Q: What does PBEsol+SOC give for tetragonal ScVSi in P4/nmm, no. 129 (remark: doubtful: the run may have ended in a false, metastable or unconverged electronic or spin state)?
A: The magnetic moment is 0.0 Bohr magnetons per atom.

Task: estimate the r²SCAN+rVV10 result for monoclinic MoInOCl4 in C2, no. 5 (remark: doubtful).
Answer: average electron effective mass 3.76 m₀

Task: estimate the HSE06 hybrid DFT result for orthorhombic ZrMoTe4 in Pmmn, no. 59 (remark: doubtful: it includes the strain energy of another functional's geometry).
Answer: E_form -0.5 eV/atom

Q: What does DFT (PBEsol) give for tetragonal CuPd2In3 in P4/mmm, no. 123?
A: The min. optical phonon freq. at Γ (imag. as negative) is 57.28 1/cm.

Q: What does DFT-LDA give for rhombohedral CoPtH6 in R-3, no. 148?
A: The magnetic moment is 0.1 Bohr magnetons per atom.

Task: estimate the HSE06 hybrid DFT result for rhombohedral CdSnAsSb in R3m, no. 160.
Answer: min. optical phonon freq. at Γ (imag. as negative) 39.79 1/cm

Q: What does PET-MAD-S 1.6+D3(BJ) (machine-learned potential) give for Mg8SeSTe6 in Pm (+2% uniaxial strain along [010])?
A: The min. optical phonon freq. at Γ (imag. as negative) is 43.36 1/cm.

Q: What does PET-OMat-S (machine-learned potential) give for monoclinic AlInGa4P4Sb2 in C2, no. 5?
A: The G_VRH is 33.82 GPa, the Hill-averaged Young's modulus is 85.38 GPa, the max. Γ phonon freq. (computed cell) is 391.2 1/cm, the excess enthalpy over a mechanical mixture of Imm2 InGa2P2Sb and Imm2 AlGa2P2Sb is 0.026 meV/atom, the polycrystalline Poisson's ratio ν (Hill average) is 0.262 and the H_V (empirical estimate) is 5.107 GPa.